Calculated properties

| Formula | Space group | Case | Functional | Remark | Result |
|---|---|---|---|---|---|
| α-quartz SiO2 | P3221 | interstitial O next to interstitial O, charge -2, C1 symmetry, local vibrational mode: the only one found about its light atoms, shared by the defect's O and O, in a phonon gap | PBEsol at r2SCAN's lattice | its lab check passed, but had no case like this; further local modes may be missing | harmonic wavenumber 917 cm-1 |
| otherwise hydrogen-terminated Si(111) surface | - | band of the Si-H stretch of SiH bonded to three Si (2 modes per cell) at the reacting site before the step SiH2Cl2(g) → SiHCl2* + H* (at two neighbouring top atoms (bare Si and bare Si)), 1.2 nm² surface cell | r2SCAN+rVV10 | - | harmonic wavenumber (intensity-weighted mean) 2148 cm-1; anharmonic wavenumber (Morse estimate) 2069 cm-1; harmonic wavenumber with D in place of H 1545 cm-1 |